{"formula": "B2 MnPd", "sg": "Pm-3m", "case": "+1.2% biaxial strain in the (001) plane", "xc": "DFT-HSE06", "remark": "not the ground state", "density of states within about 0.2 eV of the Fermi energy [states/eV per atom]": 0.311, "spin polarisation of the electronic states near the Fermi level [%]": -16.93, "maximum spin magnetic moment on a single atom [Bohr magnetons]": 4.468, "average in-plane stress (tensile positive) [GPa]": -1.388, "expt.": "unstrained MnPd (CuAuI type, P4/mmm): ordered moment 4.4 μB (for Mn, 298 K, neutron diffraction)"}
{"formula": "Ta2AlC", "sg": "R3m", "case": "on the lattice of Ta2InC", "xc": "DFT-PBEsol", "density of states within about 0.2 eV of the Fermi energy [states/eV per atom]": 0.379, "Fermi velocity averaged over the Fermi surface [10⁵ m/s]": 5.145}
{"formula": "tetragonal HfPdTaTi", "sg": "#99", "xc": "HISS+SOC", "density of states within about 0.2 eV of the Fermi energy [states/eV per atom]": 0.678, "Fermi velocity averaged over the Fermi surface [10⁵ m/s]": 5.060}
{"formula": "L12 Ni3Sn", "case": "(001) plane strained biaxially by +1.5%", "xc": "DFT-PBEsol", "density of states within about 0.2 eV of the Fermi energy [states/eV per atom]": 0.679, "Fermi velocity averaged over the Fermi surface [10⁵ m/s]": 1.499, "strain-induced change in total energy [meV atom⁻¹]": 4.375, "average in-plane stress (tensile positive) [GPa]": 3.699}
{"formula": "orthorhombic CdSeSnTe", "sg": "#31", "xc": "TASK", "density of states within about 0.2 eV of the Fermi energy [states/eV per atom]": 0.084}
{"formula": "tetragonal CoP2RhSr", "sg": "#119", "xc": "DFT (LDA)", "density of states within about 0.2 eV of the Fermi energy [states/eV per atom]": 0.715}
{"formula": "Mg3CuZn2", "sg": "P4/mmm", "xc": "DFT-HSE06", "density of states within about 0.2 eV of the Fermi energy [states/eV per atom]": 0.273}
{"formula": "rhombohedral Hf5Si", "sg": "#155", "xc": "DFT-PBEsol", "density of states within about 0.2 eV of the Fermi energy [states/eV per atom]": 0.672}
{"formula": "hexagonal BCr2In", "sg": "#194", "case": "constrained to the Cr2AlB lattice", "xc": "DFT-PBEsol", "density of states within about 0.2 eV of the Fermi energy [states/eV per atom]": 0.903, "spin polarisation of the electronic states near the Fermi level [%]": -0.51, "maximum spin magnetic moment on a single atom [Bohr magnetons]": 0.097}
{"formula": "rhombohedral O6PbRuSc2", "sg": "#146", "case": "(0001) plane strained biaxially by +2%", "xc": "DFT (LDA)", "density of states within about 0.2 eV of the Fermi energy [states/eV per atom]": 0.493, "spin polarisation of the electronic states near the Fermi level [%]": -91.99, "maximum spin magnetic moment on a single atom [Bohr magnetons]": 1.373}
{"formula": "tetragonal CInLaTi2", "sg": "#123", "xc": "WC", "density of states within about 0.2 eV of the Fermi energy [states/eV per atom]": 0.926, "spin polarisation of the electronic states near the Fermi level [%]": 16.60, "maximum spin magnetic moment on a single atom [Bohr magnetons]": 0.206}
{"formula": "rhombohedral B2BaO6Sc", "sg": "#148", "xc": "PBEsol+U", "density of states within about 0.2 eV of the Fermi energy [states/eV per atom]": 0.540}
{"formula": "tetragonal In4Sc3Ti", "sg": "#139", "case": "constrained to the LuSc3In4 lattice", "xc": "DFT-r2SCAN", "density of states within about 0.2 eV of the Fermi energy [states/eV per atom]": 0.538, "spin polarisation of the electronic states near the Fermi level [%]": 36.17}
{"formula": "L12 MnPt3", "sg": "#221", "case": "(111) plane strained biaxially by +2%", "xc": "DFT-HSE06", "density of states within about 0.2 eV of the Fermi energy [states/eV per atom]": 0.464, "spin polarisation of the electronic states near the Fermi level [%]": 13.84, "maximum spin magnetic moment on a single atom [Bohr magnetons]": 4.287, "expt.": "unstrained MnPt3 (Pm-3m): ordered moment 3.6 μB (for Mn)"}
{"formula": "tetragonal Ca4GaSn", "sg": "#123", "xc": "DFT-HSE06", "density of states within about 0.2 eV of the Fermi energy [states/eV per atom]": 0.729}
{"formula": "tetragonal Sb2Se", "sg": "#129", "xc": "r²SCAN+D3(BJ)", "density of states within about 0.2 eV of the Fermi energy [states/eV per atom]": 0.375}
{"formula": "In2BiTe", "sg": "R-3m", "xc": "DFT-r2SCAN", "density of states within about 0.2 eV of the Fermi energy [states/eV per atom]": 0.362, "Fermi velocity averaged over the Fermi surface [10⁵ m/s]": 9.474, "G_VRH [GPa]": 20.71, "Young's modulus (Voigt–Reuss–Hill average) [GPa]": 54.20, "elastic modulus C11 [GPa]": 72.83, "elastic modulus C12 [GPa]": 31.32}
{"formula": "tetragonal MgY2", "sg": "#123", "xc": "DFT-r2SCAN", "density of states within about 0.2 eV of the Fermi energy [states/eV per atom]": 1.276, "Drude ħω_p (rms average over x, y and z) [eV]": 2.571, "Drude plasma frequency for light polarized in the basal plane [eV]": 2.640, "ωp ∥ c [eV]": 2.426, "bulk resistivity × MFP, directional mean [10⁻¹⁶ Ω m²]": 17.47, "product of resistivity and electron mean free path in the ab plane [10⁻¹⁶ Ω m²]": 17.00}
{"formula": "cubic AuInLi2", "sg": "#216", "xc": "r²SCAN+rVV10", "density of states within about 0.2 eV of the Fermi energy [states/eV per atom]": 0.289, "Fermi velocity averaged over the Fermi surface [10⁵ m/s]": 11.15}
{"formula": "Nb6VAl", "sg": "Cmmm", "xc": "TM", "density of states within about 0.2 eV of the Fermi energy [states/eV per atom]": 1.159}
{"formula": "monoclinic MgSnTe4Zn2", "sg": "#12", "xc": "DFT-r2SCAN", "density of states within about 0.2 eV of the Fermi energy [states/eV per atom]": 0.131}
{"formula": "monoclinic Bi2In3Si2", "sg": "#12", "xc": "DFT-PBEsol", "density of states within about 0.2 eV of the Fermi energy [states/eV per atom]": 0.364, "G_VRH [GPa]": 10.05, "Young's modulus (Voigt–Reuss–Hill average) [GPa]": 27.82, "Poisson's ratio from the Hill-averaged bulk and shear moduli": 0.385, "polycrystalline P-wave velocity [km s⁻¹]": 2.688, "transverse acoustic velocity vT in polycrystalline form [km s⁻¹]": 1.163}
{"formula": "LaAuGe2", "sg": "R-3m", "xc": "r²SCAN+rVV10", "density of states within about 0.2 eV of the Fermi energy [states/eV per atom]": 0.207, "Fermi velocity averaged over the Fermi surface [10⁵ m/s]": 5.814, "bulk resistivity × MFP, directional mean [10⁻¹⁶ Ω m²]": 36.19, "product of resistivity and electron mean free path in the ab plane [10⁻¹⁶ Ω m²]": 32.87, "out-of-plane (c-axis) ρλ product [10⁻¹⁶ Ω m²]": 45.33}
{"formula": "La4SiSeS2", "sg": "P2/m", "xc": "MS-PBEl", "density of states within about 0.2 eV of the Fermi energy [states/eV per atom]": 0.401}
{"formula": "WIr", "sg": "I41/amd", "xc": "DFT (LDA)", "density of states within about 0.2 eV of the Fermi energy [states/eV per atom]": 0.767, "Fermi velocity averaged over the Fermi surface [10⁵ m/s]": 5.115}
{"formula": "tetragonal CuNb4Sn", "sg": "#97", "xc": "DFT-HSE06", "density of states within about 0.2 eV of the Fermi energy [states/eV per atom]": 0.599, "G_VRH [GPa]": 89.61, "Young's modulus (Voigt–Reuss–Hill average) [GPa]": 230.2, "elastic modulus C11 [GPa]": 266.6, "elastic modulus C12 [GPa]": 148.1, "elastic modulus C13 [GPa]": 116.2}
{"formula": "hexagonal CGeSn2", "sg": "#186", "case": "(10-10) plane strained biaxially by -3.6%, remaining dimensions unchanged", "xc": "DFT-PBEsol", "density of states within about 0.2 eV of the Fermi energy [states/eV per atom]": 0.196, "strain-induced change in total energy [meV atom⁻¹]": 35.52, "average in-plane stress (tensile positive) [GPa]": -7.887}
{"formula": "hexagonal GeNi3", "sg": "#194", "case": "constrained to the Ni3Sn lattice", "xc": "DFT-PBEsol", "density of states within about 0.2 eV of the Fermi energy [states/eV per atom]": 0.844}
{"formula": "cubic CuGaY2", "sg": "#225", "xc": "DFT (LDA)", "density of states within about 0.2 eV of the Fermi energy [states/eV per atom]": 0.863, "Fermi velocity averaged over the Fermi surface [10⁵ m/s]": 2.147}
{"formula": "tetragonal CSi5", "sg": "#119", "xc": "WC", "density of states within about 0.2 eV of the Fermi energy [states/eV per atom]": 0.054}
{"formula": "tetragonal Au2CuSbSe4", "sg": "#121", "xc": "DFT-PBEsol", "density of states within about 0.2 eV of the Fermi energy [states/eV per atom]": 0.467}
{"formula": "CGaNb2 MAX phase", "case": "(10-10) plane strained biaxially by +0.8%", "xc": "DFT-PBEsol", "density of states within about 0.2 eV of the Fermi energy [states/eV per atom]": 0.432, "strain-induced change in total energy [meV atom⁻¹]": 2.082, "average in-plane stress (tensile positive) [GPa]": 2.863}